First-principles data

formula & symmetry & case & functional & result \\
\hline
ZrHf₄S₁₀ & C2/m, monoclinic & ultrathin sheet, 1L nanosheet & PBE+D3(BJ) & E_vac − E_VBM 6.34 eV \\
NiAl3 & P21/m & (010) surface, 8.6 Å film & PBE & workfunction 4.01 eV \\